Simulation summary

intermetallic Y2Pt3Cu (#194) was studied in r2SCAN, where its theoretical band gap equals 0.00 eV.

A (100) slab of yttrium scandium nitride YSc2N3 (#59) (9.7 Å thin film) was studied in PBEsol, where its theoretical band gap equals 0.39 eV.

Within WC, the (100) surface of HgZn4Te5 (I-4m2) (4.4 Å film) is found to have a theoretical band gap of 2.21 eV.

Within r2SCAN+SOC, intermetallic TaV2Ru (#216) is found to have a theoretical band gap of 0.00 eV.

intermetallic Ru2CoNi2Al5 (#99) was studied in LDA, where its theoretical band gap equals 0.00 eV.

Within HSE06, Cs4BeAsP (#160) is found to have a theoretical band gap of 1.56 eV.

Within HSE06, a (110) film of Zr3Se (about 8 Å thick) is found to have a theoretical band gap of 0.00 eV.

The (11-20) surface of Hf2ZrNbN4 (P-6m2) (6.2 Å film) was studied in r2SCAN+SOC, where its theoretical band gap equals 0.00 eV.

Ga3Al2P3Sb2 (#160) was studied in optPBE-vdW, where its theoretical band gap equals 0.00 eV.

Within LDA, Cs2GeBr6 (#225) is found to have a theoretical band gap of 0.92 eV.

Within HSE06, the titanium aluminum niobium carbide TiAlNb2C4 (#12) is found to have a theoretical band gap of 0.00 eV.

Within HSE06, Cs2NaLiGe2F12 (#5) is found to have a theoretical band gap of 8.42 eV.